First-principles data

Calculations on a substitutional Pb impurity at the Si site in quartz (SiO2) [P3_221, trigonal] (total magnetic moment 1 μB for q = -1 and 0 μB for q = -2) with DFT (r2SCAN) (remark: other motions may carry the capture; one vibration describes it poorly; such barriers missed their lab check, and real ones can be far lower) yield a Marcus capture barrier (electron capture at charge -1) of 0.09 eV.

Calculations on a Ta interstitial defect in m-HfO2 (total magnetic moment 0 μB for q = +1 and 1 μB for q = 0) with hybrid DFT (HSE06) (remark: the carrier changes its orbital on the way; such barriers missed their lab check, and real ones can be far lower) yield a Marcus capture barrier (electron capture at charge +1) of 0.00 eV.

With HISS, we obtain for Ag on Ge's site in diamond-cubic Ge [Fd-3m] (net spin 2 μB at charge -1 and 1 μB at charge -2) (remark: the spin is unsure; such barriers missed their lab check, and real ones can be far lower) a Marcus capture barrier (electron capture at charge -1) of 0.20 eV.

With hybrid DFT (HSE06), we obtain for Rh on Zr's site in monoclinic ZrO2 [P21/c] (net spin 1 μB at charge -4 and 0 μB at charge -5, in a metastable form at charge -4) (remark: one charge is never the lowest (negative U); it has rearranged away from the named sites; one vibration describes it poorly; the host also self-traps holes; such barriers missed their lab check, and real ones can be far lower) a Marcus capture barrier (hole capture at charge -5) of 1.70 eV.

Calculations on a substitutional Cd impurity at the Si site in 4H-SiC (at the h site of Si, total magnetic moment 2 μ_B for q = 0 and 1 μ_B for q = -1) with HISS (remark: such barriers missed their lab check, and real ones can be far lower) yield a Marcus capture barrier (hole capture at charge -1) of 0.40 eV.

Calculations on a substitutional Be impurity at the Ga site in GaN (total magnetic moment 1 μB for q = 0 and 0 μB for q = -1) with HISS (remark: this level is far from its measurements; from an extrapolated curve; such barriers missed their lab check, and real ones can be far lower) yield a Marcus capture barrier (electron capture at charge 0) of 0.71 eV, a classical capture barrier from the configuration-coordinate curves (hole capture at charge -1) of 0.04 eV and a Marcus capture barrier (hole capture at charge -1) of 0.03 eV.

Calculations on a substitutional P impurity at the Si site in beta-Si3N4 [P6_3/m, hexagonal] (total magnetic moment 0 μB for q = +1 and 1 μB for q = 0) with DD-r2SCAN (remark: one charge is never the lowest (negative U); the carrier changes its orbital on the way; such barriers missed their lab check, and real ones can be far lower) yield a Marcus capture barrier (electron capture at charge +1) of 0.00 eV, a classical capture barrier from the configuration-coordinate curves (hole capture at charge 0) of 1.46 eV and a Marcus capture barrier (hole capture at charge 0) of 2.01 eV.

Calculations on the Ga self-interstitial in InGaZnO4 [P2/m, monoclinic] (ordered-cation model, N↑ − N↓ equivalent to 1 μB at q = +2 and 0 μB at q = +1, q = +2 not in its lowest-energy configuration but a metastable one) with DD-r2SCAN (remark: one charge is never the lowest (negative U); the same atoms are lower as another defect; such barriers missed their lab check, and real ones can be far lower) yield a Marcus capture barrier (electron capture at charge +2) of 0.00 eV, a classical capture barrier from the configuration-coordinate curves (hole capture at charge +1) of 1.28 eV and a Marcus capture barrier (hole capture at charge +1) of 1.55 eV.

Calculations on an Au substitutional in Si (total magnetic moment 1 μB for q = 0 and 0 μB for q = -1) with DD-r2SCAN (remark: the spin is unsure; the carrier changes its orbital on the way; such barriers missed their lab check, and real ones can be far lower) yield a Marcus capture barrier (electron capture at charge 0) of 0.35 eV and a Marcus capture barrier (hole capture at charge -1) of 0.51 eV.

With HISS, we obtain for Cr on Si's site in zinc-blende SiGe [F-43m] (an ordered alloy, net spin 2 μB at charge 0 and 3 μB at charge -1) (remark: may be a broken-symmetry spin state; such barriers missed their lab check, and real ones can be far lower) a Marcus capture barrier (electron capture at charge 0) of 0.37 eV and a Marcus capture barrier (hole capture at charge -1) of 0.70 eV.

Calculations on a substitutional P impurity at the O site in MgO (total magnetic moment 0 μB for q = +5 and 1 μB for q = +4) with DFT (r2SCAN) (remark: it has rearranged away from the named sites; one charge is never the lowest (negative U); an unsure charge correction; the carrier changes its orbital on the way; one vibration describes it poorly; such barriers missed their lab check, and real ones can be far lower) yield a Marcus capture barrier (electron capture at charge +5) of 0.45 eV, a classical capture barrier from the configuration-coordinate curves (hole capture at charge +4) of 0.56 eV and a Marcus capture barrier (hole capture at charge +4) of 0.19 eV.

With DFT (r2SCAN), we obtain for a vacancy of Zr in HfZrO4 [Pc] (net spin 1 μB at charge -3 and 0 μB at charge -4, in a metastable form at charge -4) (remark: one charge is never the lowest (negative U); the host also self-traps holes; such barriers missed their lab check, and real ones can be far lower) a Marcus capture barrier (hole capture at charge -4) of 0.00 eV.

Calculations on a substitutional C impurity at the N site in AlN (total magnetic moment 1 μB for q = 0 and 0 μB for q = -1) with DD-r2SCAN (remark: this level is far from its measurements; such barriers missed their lab check, and real ones can be far lower) yield a Marcus capture barrier (hole capture at charge -1) of 0.58 eV.

Calculations on a B monovacancy in cubic BAs [F-43m, cubic] (total magnetic moment 3 μB for q = 0 and 2 μB for q = -1) with hybrid DFT (HSE06) (remark: the spin is unsure; such barriers missed their lab check, and real ones can be far lower) yield a Marcus capture barrier (electron capture at charge 0) of 1.42 eV and a Marcus capture barrier (hole capture at charge -1) of 0.53 eV.